CeNi4Si (space group Cmmm, #65) by GGA-PBEsol -> ρph(300 K) along the most conductive axis 16.13 μΩ cm, ρ_max/ρ_min over crystal directions 1.75, phonon-limited electrical resistivity at 77 K from the Ziman formula 3.05 μΩ cm, phonon-limited temperature coefficient of resistivity α (300 K) 0.37 % per K, Drude transport lifetime τtr at T = 300 K 19.0 fs, unscreened plasma energy ħω_p calculated with the PBEsol functional 3.50 eV
NaPbBi (space group Cmmm, #65) by r2SCAN+rVV10 -> calculated density 8.44 g/cc, cohesive energy 2.50 eV per atom, DOS(EF) 0.377 per eV per atom
ThCr2Si2-type ScCo2Si2 by LDA -> magnetic moment per atom 0.00 μB/atom
LiMgSi (space group F-43m) by GGA-PBEsol -> magnetic moment per atom 0.00 μB/atom